{"compound": "Ga3Ge", "space_group": "I4/mmm, #139", "method": "r2SCAN", "mean Bader basin volume (Ga) [Å³]": 17.7, "mean Bader basin volume (Ge) [Å³]": 20.2}
{"compound": "Mg2NiSc", "space_group": "I4/mmm, #139", "method": "r2SCAN", "mean Bader basin volume (Sc) [Å³]": 13.2, "mean Bader basin volume (Mg) [Å³]": 15.8, "mean Bader basin volume (Ni) [Å³]": 30.2}
{"compound": "Fe6NRh3", "space_group": "R-3m, #166", "method": "r2SCAN", "mean Bader basin volume (Fe) [Å³]": 10.7, "mean Bader basin volume (Rh) [Å³]": 16.4, "mean Bader basin volume (N) [Å³]": 8.8}
{"compound": "TiPdZn", "space_group": "Ama2", "method": "r2SCAN", "mean Bader basin volume (Ti) [Å³]": 10.8, "mean Bader basin volume (Pd) [Å³]": 19.3, "mean Bader basin volume (Zn) [Å³]": 14.5}
{"compound": "F6KRb2Tl3", "space_group": "C2/m, #12", "method": "r2SCAN", "mean Bader basin volume (Rb) [Å³]": 25.4, "mean Bader basin volume (K) [Å³]": 19.4, "mean Bader basin volume (Tl) [Å³]": 29.2, "mean Bader basin volume (F) [Å³]": 16.6}
{"compound": "La6IrAg2", "space_group": "P21/c", "method": "r2SCAN", "mean Bader basin volume (La) [Å³]": 31.9, "mean Bader basin volume (Ir) [Å³]": 32.6, "mean Bader basin volume (Ag) [Å³]": 36.9}
{"compound": "LaPd3Zn9", "space_group": "C2/m, #12", "method": "r2SCAN", "mean Bader basin volume (La) [Å³]": 21.5, "mean Bader basin volume (Pd) [Å³]": 18.3, "mean Bader basin volume (Zn) [Å³]": 14.8}
{"compound": "Ba3Pt3Sn", "space_group": "Cmcm, #63", "method": "r2SCAN", "mean Bader basin volume (Ba) [Å³]": 27.8, "mean Bader basin volume (Pt) [Å³]": 29.3, "mean Bader basin volume (Sn) [Å³]": 29.0}
{"compound": "O4PuRb", "space_group": "P21/c, #14", "method": "r2SCAN+U", "mean Bader basin volume (Rb) [Å³]": 25.3, "mean Bader basin volume (Pu) [Å³]": 13.6, "mean Bader basin volume (O) [Å³]": 15.7}
{"compound": "Y5RuCu4", "space_group": "P4/mmm", "method": "r2SCAN", "mean Bader basin volume (Y) [Å³]": 16.2, "mean Bader basin volume (Ru) [Å³]": 26.7, "mean Bader basin volume (Cu) [Å³]": 24.4}
{"compound": "Al5Co6Zr", "space_group": "Cmmm, #65", "method": "r2SCAN", "mean Bader basin volume (Zr) [Å³]": 12.0, "mean Bader basin volume (Co) [Å³]": 17.5, "mean Bader basin volume (Al) [Å³]": 6.1}
{"compound": "CuSeSnTe2Y", "space_group": "Cmcm, #63", "method": "r2SCAN+rVV10", "mean Bader basin volume (Y) [Å³]": 15.5, "mean Bader basin volume (Cu) [Å³]": 15.4, "mean Bader basin volume (Sn) [Å³]": 24.4, "mean Bader basin volume (Te) [Å³]": 36.3, "mean Bader basin volume (Se) [Å³]": 28.7}